Simulation summary

crystal; symmetry; method; remark; result
Tl₃Pb₂NpS₆; C2/m; r2SCAN+rVV10 shifted to the HSE06 gap; -; "refractive index at 589 nm for light polarized at 55° to b 2.90; refractive index at 589 nm for light polarized at 35° to b 3.16; RI at 589 nm (vibration direction 26° from a) 3.33"
Ca₄Pd₃Bi₈; P4̄m2; r2SCAN+rVV10; -; "reflection dip wavelength λ_dip 400 nm; minimum reflectance of the dip 33 %"
Ba3Ho2Cu2PtO10; C2/m; r2SCAN meta-GGA; "4f levels left out; 4f moments left out"; "hydrostatic pressure coefficient of the energy gap 2.0 meV/GPa; calculated volumetric deformation potential of the energy gap -0.23 eV; calculated change in the smallest direct energy gap per unit volumetric strain -0.08 eV; relative change in magnetic moment per unit volumetric strain, (dM/M)/(dV/V) 0.06; incompressibility K 117 GPa"
K₂MnCr₂Te₆; C2/m; r2SCAN+rVV10; -; "absolute value of the nuclear quadrupole coupling constant of manganese 4.93 MHz; maximum manganese nuclear quadrupole resonance (NQR) frequency 1.44 MHz; electric field gradient Vzz at Cr 0.82 ×10²¹ V/m²; (Vxx − Vyy)/Vzz at the Cr site 0.22; absolute value of the nuclear quadrupole coupling constant of chromium 2.97 MHz; maximum chromium nuclear quadrupole resonance (NQR) frequency 1.50 MHz"